## HfTiSe4 (C2/m), sheet, 3 layers
rVV10 results
average DOS within approximately ±0.2 eV of the Fermi level: 0.194 states/eV per atom

## WC-type molybdenum mononitride, (11-20) facet, 7.2 Å film
GGA-PBE results
average DOS within approximately ±0.2 eV of the Fermi level: 0.684 states/eV per atom

## tetragonal Ni2CaAs2 (I4/mmm), (100) facet, 8.2 Å film
DFT-LDA results
average DOS within approximately ±0.2 eV of the Fermi level: 0.505 states/eV per atom

## SnTiO4, (010) slab, about 10 Å thick ({110} on the underlying tetragonal axes), with Se for the outermost O
GGA-PBE results
average DOS within approximately ±0.2 eV of the Fermi level: 0.152 states/eV per atom

## tetragonal Ni4LuAs2 (P42/mnm), (001) facet, 9.3 Å film
GGA-PBEsol results
average DOS within approximately ±0.2 eV of the Fermi level: 0.783 states/eV per atom

## hexagonal AgYMg (P-62m), (10-10) facet, 13.1 Å film
GGA-PBEsol results
average DOS within approximately ±0.2 eV of the Fermi level: 0.936 states/eV per atom

## cubic W3Ta (Fm-3m)
GGA-PBEsol results
average DOS within approximately ±0.2 eV of the Fermi level: 0.388 states/eV per atom
average Fermi velocity: 7.772 10⁵ m/s

## hcp Y (P63/mmc), (11-20) surface, 9.0 Å film
GGA-PBE results
average DOS within approximately ±0.2 eV of the Fermi level: 1.920 states/eV per atom

## tetragonal WSi2 (I4/mmm), (110) surface, 9.1 Å film
GGA-PBE results
average DOS within approximately ±0.2 eV of the Fermi level: 0.485 states/eV per atom

## hexagonal titanium(II) oxide (P-6m2), (11-20) facet, 8.4 Å film
PBEsol+U results
average DOS within approximately ±0.2 eV of the Fermi level: 0.692 states/eV per atom

## D022 titanium trialuminide
GGA-PBEsol results
average DOS within approximately ±0.2 eV of the Fermi level: 0.437 states/eV per atom
average Fermi velocity: 4.591 10⁵ m/s

## tetragonal Hg2Ca3 (P4/mbm), (100) facet, 12.6 Å film
GGA-PBEsol results
average DOS within approximately ±0.2 eV of the Fermi level: 0.740 states/eV per atom